Computed values

| Compound | Symmetry | Method | Remark | Magnetic moment per atom [μB per atom] |
|---|---|---|---|---|
| Lu2Hf6O15 | P1 | r2SCANh | - | 0.0 |
| Hg3MnTe4 | P-43m | r²SCAN | - | 0.0 |
| CsAlTe2 | C2/c | r2SCAN+rVV10 | - | 0.0 |
| NiRhF4 | C2/m | r2SCAN+U | - | 0.0 |
| Fe5CoP2 | P1 | r²SCAN | - | 1.6 |
| TlCoF6 | Fm-3m | r2SCAN+U | - | 0.0 |
| FeO(SO4) | C2/c | r²SCAN | - | 0.0 |
| LiLaTiO4 | Ama2 | r²SCAN | - | 0.0 |
| Na2CaTi2O5 | C2/m | r²SCAN | - | 0.0 |
| GdZnGa | P-6m2 | PBE | - | 2.5 |
| Ba3MgZn2Si3 | P-62m | r²SCAN | - | 0.0 |
| FeVOF5 | P2_1 | PBE | - | 0.5 |
| Sr2Ru3RhSi4 | C222 | r²SCAN | - | 0.0 |
| Rb3Ba2BiI4 | P6_3/mmc | r²SCAN | - | 0.0 |
| RbSi3As3 | Pmn2_1 | r²SCAN | - | 0.0 |
| BaLaMnO4 | I4mm | r2SCAN+U+rVV10 | the magnetic order is undecided | 0.6 |
| Li17Sr2 | R-3m | PBEsol | - | 0.0 |
| Ca2ScAlO5 | Cc | r²SCAN | - | 0.0 |
| Mg2NiFeO4 | Imma | r2SCAN+U | - | 0.8 |
| Lu3C4 | P4/mmm | r²SCAN | - | 0.0 |
| BaLaMgTaO6 | I-4 | r²SCAN | - | 0.0 |
| LiScSe2 | C2/m | r2SCAN+D4 | - | 0.0 |
| cesium dichloroiodate (CsICl2) | Pbcn | r2SCAN+rVV10 | - | 0.0 |
| RbCoSn3 | P6_3/mmc | r2SCAN+rVV10 | the magnetic order is undecided | 0.0 |